Calculated properties

U4TiO4Se4 (space group C2/m)
functional: r2SCAN
Fermi-level DOS including spin-orbit effects: 0.63 per eV per atom

Sr$_2$Pt$_4$BiAs$_3$ (space group P$\bar{4}$m2)
functional: r2SCAN
Fermi-level DOS including spin-orbit effects: 0.46 per eV per atom

V8Pt (space group I4/mmm)
functional: r2SCAN
Fermi-level DOS including spin-orbit effects: 0.99 per eV per atom
E$_{coh}$ (SOC): 4.92 eV per atom

Ta$_2$NiSe$_4$S$_2$ (space group C2/m)
functional: r2SCAN+rVV10
Fermi-level DOS including spin-orbit effects: 0.17 per eV per atom

RhPt$_3$Ge$_2$ (space group Pmc2$_1$)
functional: r2SCAN
Fermi-level DOS including spin-orbit effects: 0.26 per eV per atom

Fe2CoIr5 (space group I4/mmm)
functional: r2SCAN
Fermi-level DOS including spin-orbit effects: 0.88 per eV per atom
E$_{coh}$ (SOC): 5.80 eV per atom

Ca$_8$SnGe$_2$ (space group C2/m)
functional: r2SCAN
Fermi-level DOS including spin-orbit effects: 0.46 per eV per atom

InSn2Te3 (space group P-3m1)
functional: r2SCAN+rVV10
Fermi-level DOS including spin-orbit effects: 0.33 per eV per atom

YScPt$_4$Si$_2$ (space group Amm2)
functional: r2SCAN
Fermi-level DOS including spin-orbit effects: 0.27 per eV per atom
E$_{coh}$ (SOC): 5.93 eV per atom

In$_2$TiTa$_2$Se$_6$ (space group C2/m)
functional: r2SCAN+rVV10
Fermi-level DOS including spin-orbit effects: 0.32 per eV per atom

PbH$_2$ (space group P4/nmm)
functional: r2SCAN+rVV10
Fermi-level DOS including spin-orbit effects: 0.12 per eV per atom

MgNi$_4$Sn$_6$ (space group I$\bar{4}$2m)
functional: r2SCAN
Fermi-level DOS including spin-orbit effects: 0.41 per eV per atom

MgIrPt$_2$ (space group Cmmm)
functional: r2SCAN
Fermi-level DOS including spin-orbit effects: 0.67 per eV per atom
E$_{coh}$ (SOC): 5.06 eV per atom

LaPdPtIn (space group R3m)
functional: r2SCAN
Fermi-level DOS including spin-orbit effects: 0.51 per eV per atom

Mg$_2$CoPt$_9$ (space group P4/mmm)
functional: r2SCAN
Fermi-level DOS including spin-orbit effects: 0.79 per eV per atom
E$_{coh}$ (SOC): 4.97 eV per atom

Ba$_2$Ag$_3$In$_4$Sn (space group P$\bar{4}$m2)
functional: r2SCAN
Fermi-level DOS including spin-orbit effects: 0.46 per eV per atom

VWCr$_2$ (space group F$\bar{4}$3m)
functional: r2SCAN
Fermi-level DOS including spin-orbit effects: 0.77 per eV per atom
E$_{coh}$ (SOC): 4.70 eV per atom

Mg$_3$Hf$_2$Zr$_2$ (space group Cmmm)
functional: r2SCAN
Fermi-level DOS including spin-orbit effects: 0.39 per eV per atom
E$_{coh}$ (SOC): 4.00 eV per atom

Ta$_2$NbIr$_3$ (space group Imma)
functional: r2SCAN
Fermi-level DOS including spin-orbit effects: 0.66 per eV per atom
E$_{coh}$ (SOC): 7.40 eV per atom

Ac$_2$CuMnO$_6$ (space group C2/m)
functional: r2SCAN+U
Fermi-level DOS including spin-orbit effects: 0.11 per eV per atom

Pd$_3$PtCu$_{12}$ (space group P4/mmm)
functional: r2SCAN
Fermi-level DOS including spin-orbit effects: 0.39 per eV per atom

Nb$_4$C$_2$BiS (space group P$\bar{6}$m2)
functional: r2SCAN
Fermi-level DOS including spin-orbit effects: 0.46 per eV per atom

RhAu$_2$Zn$_5$ (space group I4/mmm)
functional: r2SCAN
Fermi-level DOS including spin-orbit effects: 0.25 per eV per atom

Co$_3$Sn$_2$Se$_2$ (space group R$\bar{3}$m)
functional: r2SCAN
Fermi-level DOS including spin-orbit effects: 0.30 per eV per atom

La2Ir3Sn5 (space group Cmc21)
functional: r2SCAN
Fermi-level DOS including spin-orbit effects: 0.51 per eV per atom

La$_6$SnAs$_4$ (space group Cmcm)
functional: r2SCAN+rVV10
Fermi-level DOS including spin-orbit effects: 0.33 per eV per atom

Ta2Ru5SiB2 (space group P4/mbm)
functional: r2SCAN
Fermi-level DOS including spin-orbit effects: 0.28 per eV per atom
E$_{coh}$ (SOC): 6.94 eV per atom

Y$_2$RuIrGa (space group Imm2)
functional: r2SCAN
Fermi-level DOS including spin-orbit effects: 0.52 per eV per atom

Ti$_2$NiAu (space group P4mm)
functional: r2SCAN
Fermi-level DOS including spin-orbit effects: 0.65 per eV per atom

Ti6IrSe2 (space group P-62m)
functional: r2SCAN
Fermi-level DOS including spin-orbit effects: 0.56 per eV per atom

V7Os (space group I4/mmm)
functional: r2SCAN
Fermi-level DOS including spin-orbit effects: 1.03 per eV per atom
E$_{coh}$ (SOC): 5.26 eV per atom

HfAu$_2$Zn (space group P4/mmm)
functional: r2SCAN
Fermi-level DOS including spin-orbit effects: 0.43 per eV per atom